| formula | symmetry | case | theory | unrelaxed cleavage energy at full separation [J m⁻²] |
|---|---|---|---|---|
| Al | Fm-3m | cleavage through a sheet of interstitial H in the (111) plane, 3.63 H per nm² or 1 per 4 primitive cells of the plane, neutral cell, cut between atomic planes 2.30 Å apart | r²SCAN | 1.572 |